First-principles data

compound & case & method & remark & aluminum 2p3/2 ionisation energy referred to the adsorbate-free surface's vacuum level after calibration against a single measured line [eV] \\
\hline
bare alpha-Al2O3 (0001) & surface Al atom (bonded to 3 O, and to O of the adsorbate; 0.3 Å above the adsorbate-free surface's top heavy atom) beside intact adsorbed H2O, adsorbate coverage of 0.73 per nm² & r²SCAN ΔSCF on r²SCAN+rVV10 geometries & its calibration, in a metal, may not carry over & 78.79 \\